the reaction Al(CH3CH(CH2)CH3)2(N(CH3)2)* → Al(CH3CH(CH2)CH3)2* + N(CH3)2* on Al-terminated Al3Ti(110) / RPBE//rev-vdW-DF2 / activation barrier from the adsorbed reactant 0.73 eV / energy of the transition state relative to the gas-phase reactant 0.51 eV
BH$_{3}$(a) → BH$_{2}$(a) + H(a) on the Mo(110) surface with a preadsorbed chlorine density of 5.3 atoms/nm², supercell area of 1.12 nm² / optB88-vdW//rev-vdW-DF2 (remark: the same calculation in rev-vdW-DF2 missed its lab check on clean surfaces' barriers) / activation barrier from the adsorbed reactant 0.30 eV / energy of the transition state less that on the clean surface, both relative to the gas 0.46 eV
the reaction CCHNC* → CHC* + CN* on Ni(111) / RPBE//rev-vdW-DF2 / activation barrier from the adsorbed reactant 1.25 eV
CH$_{2}$C(CH$_{2}$)C(CH$_{2}$)CH$_{2}$(a) → CH$_{2}$C(CH)C(CH$_{2}$)CH$_{2}$(a) + H(a) on the Al-terminated (100) face of RuAl / RPBE//rev-vdW-DF2 / activation barrier from the adsorbed reactant 1.95 eV
loss of one H atom from adsorbed CH$_{3}$C(CH$_{2}$)(O)C(CH)CH$_{2}$ to the Ru(10$\bar{1}$1) surface, leaving CH$_{3}$C(CH)(O)C(CH)CH$_{2}$* and H* / optB88-vdW//rev-vdW-DF2 (remark: the same calculation in rev-vdW-DF2 missed its lab check) / activation barrier from the adsorbed reactant 0.69 eV
reaction CO* → C* + O* on Al/Ni-terminated NiAl(110) precovered with 4.3 CO per nm², supercell area of 0.94 nm² / rev-vdW-DF2 (remark: this method missed its lab check on clean surfaces' barriers) / activation barrier from the adsorbed reactant 1.63 eV / reverse activation barrier from the separately adsorbed products 2.03 eV / energy of the transition state relative to the gas-phase reactant 0.38 eV / energy of the transition state less that on the clean surface, both relative to the gas 0.11 eV
the reaction CH3CNHCH* → CH3CNCH* + H* on Ir(111) / rev-vdW-DF2 (remark: this method missed its lab check) / activation barrier from the adsorbed reactant 1.91 eV
reaction CO* → C* + O* on Al-terminated γ-TiAl(110) / optB88-vdW//rev-vdW-DF2 (remark: the same calculation in rev-vdW-DF2 missed its lab check) / activation barrier from the adsorbed reactant 0.29 eV / energy of the transition state relative to the gas-phase reactant -1.29 eV
the reaction CCHCHO* → CCHCO* + H* on Co(0001) / optB88-vdW//rev-vdW-DF2 (remark: the same calculation in rev-vdW-DF2 missed its lab check) / activation barrier from the adsorbed reactant 0.64 eV
splitting of CH$_{3}$NH$_{2}$* into CH$_{3}$* and NH$_{2}$* on the NbSi$_{2}$(10$\bar{1}$2) surface with silicon as the outermost layer / RPBE//rev-vdW-DF2 (remark: the surface itself rearranges) / activation barrier from the adsorbed reactant 1.55 eV
loss of one H atom from adsorbed AlH$_{3}$F to the W(110) surface, leaving AlH$_{2}$F* and H* / r²SCAN+rVV10//rev-vdW-DF2 (remark: the same calculation in rev-vdW-DF2 missed its lab check) / activation barrier from the adsorbed reactant 0.04 eV
decomposition of chemisorbed or physisorbed AlCl₃ to surface-bound AlCl₂ and Cl on Al/Co-terminated CoAl(110) / RPBE//rev-vdW-DF2 (remark: it probably has a faster way to split; DFT didn't follow the whole path) / activation barrier from the adsorbed reactant 0.48 eV / energy of the transition state relative to the gas-phase reactant -0.49 eV
hafnium–ligand bond scission Hf(N(CH$_{3}$)$_{2}$)(NH)* → Hf(NH)* + N(CH$_{3}$)$_{2}$* on Hf/N-terminated HfN(100) / rev-vdW-DF2 (remark: this method missed its lab check; the program warned about an electronic state) / activation barrier from the adsorbed reactant 1.30 eV
reaction Rh(acac)3* → Rh(CH3C(O)CHC(CH2)O)(acac)2* + H* on Rh(111) precovered with 15.9 Si per nm², 1.57 nm² cell, acac: acetylacetonate / optB88-vdW//rev-vdW-DF2 (remark: the same calculation in rev-vdW-DF2 missed its lab check on clean surfaces' barriers) / activation barrier from the adsorbed reactant 1.62 eV / reverse activation barrier from the separately adsorbed products 3.04 eV / energy of the transition state relative to the gas-phase reactant 0.77 eV
reaction ScCp3* → Sc(cyclo[CCHCHCHCH])Cp2* + H* on Al/Sc-terminated Al3Sc(111) / optB88-vdW//rev-vdW-DF2 (remark: the same calculation in rev-vdW-DF2 missed its lab check; a lower path, on which other bonds change too, may exist) / activation barrier from the adsorbed reactant 1.02 eV / energy of the transition state relative to the gas-phase reactant -0.49 eV
reaction W(CO)* → W* + CO* on Si-terminated tetragonal WSi$_{2}$(112) / optB88-vdW//rev-vdW-DF2 (remark: the same calculation in rev-vdW-DF2 missed its lab check; the top lies below the separated reactants or products) / activation barrier from the adsorbed reactant 1.23 eV
the reaction BH* → B* + H* on Cu(111) / optB88-vdW//rev-vdW-DF2 (remark: the same calculation in rev-vdW-DF2 missed its lab check) / activation barrier from the adsorbed reactant 1.44 eV
Ti(NH)F* → TiNF* + H* on N/Ti-terminated TiN(100) / RPBE//rev-vdW-DF2 (remark: the barrier may be too low, as DFT didn't follow the whole path) / activation barrier from the adsorbed reactant 1.03 eV
the reaction SiHCH3* → SiCH3* + H* on Co/Si-terminated CoSi(100) / r²SCAN+rVV10//rev-vdW-DF2 (remark: the same calculation in rev-vdW-DF2 missed its lab check; the slab's lower magnetic state isn't used; the top lies below the separated reactants or products) / activation barrier from the adsorbed reactant 0.25 eV
reaction Ir(Me-amd)* → Ir* + Me-amd* on Si-terminated IrSi(011) (axes b < a < c), Me-amd: N,N'-dimethylacetamidinate / optB88-vdW//rev-vdW-DF2 (remark: the same calculation in rev-vdW-DF2 missed its lab check) / activation barrier from the adsorbed reactant 0.82 eV
SiH$_{2}$I$_{2}$(a) → SiH$_{2}$I(a) + I(a) on the Si-terminated (110) face of Mo$_{3}$Si / RPBE//rev-vdW-DF2 (remark: it probably has a faster way to split) / activation barrier from the adsorbed reactant 0.19 eV / energy of the transition state relative to the gas-phase reactant -0.72 eV
loss of one N atom from adsorbed CH$_{3}$CH(CH$_{3}$)NC(CH$_{3}$)N to the surface, forming CH$_{3}$CH(CH$_{3}$)NCCH$_{3}$* and N*, on Al-terminated CuAl$_{2}$(001) (θ phase) / rev-vdW-DF2 (remark: this method missed its lab check) / activation barrier from the adsorbed reactant 0.94 eV
reaction SiH3SiH2* → SiH3* + SiH2* on Si/Ti-terminated C54-TiSi2(131) (axes a < b < c) / rev-vdW-DF2 (remark: this method missed its lab check; an adsorbate has partly split) / activation barrier from the adsorbed reactant 0.06 eV
reaction Zr(CH3NCH2)(N(CH3)2)2(Cp)* → Zr(N(CH3)2)2(Cp)* + CH3NCH2* on Si-terminated ZrSi2(021) (axes c < a < b) / r²SCAN+rVV10//rev-vdW-DF2 (remark: the same calculation in rev-vdW-DF2 missed its lab check) / activation barrier from the adsorbed reactant 1.17 eV
NH$_{2}$* → NH* + H* on Al/Ir-terminated IrAl(110) / RPBE//rev-vdW-DF2 / activation barrier from the adsorbed reactant 1.10 eV
Al(CH$_{3}$)Br(a) → Al(CH$_{3}$)(a) + Br(a) on the Al-terminated (110) face of Al$_{3}$Ta / optB88-vdW//rev-vdW-DF2 (remark: the same calculation in rev-vdW-DF2 missed its lab check; the saddle has no imaginary mode on a rigid slab; the top lies below the separated reactants or products) / activation barrier from the adsorbed reactant 0.39 eV
Rh(CH$_{3}$CH(CH$_{2}$)CH$_{3}$)(CO)$_{2}$(ad) → Rh(CO)$_{2}$(ad) + CH$_{3}$CH(CH$_{2}$)CH$_{3}$(ad) on RhAl(110) (Al/Rh termination) / rev-vdW-DF2 (remark: this method missed its lab check) / activation barrier from the adsorbed reactant 0.54 eV
reaction SiN(C(CH3)(NCH3))(CH3)* → Me-amd* + Si* on Sc/Si-terminated ScSi(010) (axes c < a < b), Me-amd: N,N'-dimethylacetamidinate / r²SCAN+rVV10//rev-vdW-DF2 (remark: the same calculation in rev-vdW-DF2 missed its lab check; the program warned about an electronic state) / activation barrier from the adsorbed reactant 0.11 eV
dissociation of adsorbed HCO into adsorbed CO and H on Mo/Si-terminated tetragonal MoSi$_{2}$(110) / RPBE//rev-vdW-DF2 / activation barrier from the adsorbed reactant 0.81 eV
fragmentation of surface-bound Ni(CH$_{3}$C(O)CHC(CH$_{2}$)O) into adsorbed atomic nickel and adsorbed CH$_{3}$C(O)CHC(CH$_{2}$)O on the silicon-terminated NiSi$_{2}$(111) facet / rev-vdW-DF2 (remark: this method missed its lab check; the saddle has no imaginary mode on a rigid slab; the surface itself rearranges; the barrier may be too low, as DFT didn't follow the whole path; an earlier saddle may be higher) / activation barrier from the adsorbed reactant 0.98 eV